DFT results

* Nb4S5Se3 [P3m1]: GFN1-xTB (tight binding) N(E) within ~0.4 eV of EF 1.041 states/eV per atom
* Mo3O [P-31c], at 1.5 GPa: PBEsol N(E) within ~0.4 eV of EF 0.797 states/eV per atom
* hafnium niobium titanium oxide (HfNbTi2O8) [Pmmm], at 4 GPa: AM05 N(E) within ~0.4 eV of EF 0.404 states/eV per atom
* Mo5B2Si [I4/mcm]: PBEsol N(E) within ~0.4 eV of EF 0.625 states/eV per atom